With r²SCAN+U, we obtain for Bi1 Fe1 O4 in I41md a volume of 12.1 Å³ per atom. With r2SCAN, we obtain for Al4 Ga4 Os1 Ru3 in C2 a volume of 13.8 Å³ per atom. With r2SCAN, we obtain for Cu3 Ge15 O26 in P1 a volume of 10.4 Å³ per atom. With r2SCAN, we obtain for Li2 Mg1 O24 Sc4 Si8 in C2/m a volume of 11.8 Å³ per atom.